Calculated properties

Cs2C14As3 (P-1, #2); r2SCAN+rVV10; theoretical density 2.87 g/cm3; energy above the convex hull of competing phases 45 meV atom⁻¹; atomisation energy per atom 6.36 eV atom⁻¹; DOS at the Fermi level 0.13 per eV per atom